DFT results

formula & system & method & remark & favoured charge state with the Fermi energy at the 4H-SiC VBM [e] & lowest-formation-energy charge state at the 4H-SiC conduction band minimum [e] \\
\hline
interstitial O near the interface of SiO2 on the polar faces of 4H-SiC (model 3) & 5.6 Å into the 4H-SiC from interface 1, the Si face, (0001), of 4H-SiC against SiO2, bonded to 1 C + 2 Si at charge +2, bonded to 4 Si at charge -2 & r2SCAN meta-GGA & one site in one model; shallow levels aren't counted; its depth differs with its charge & 1 & -2 \\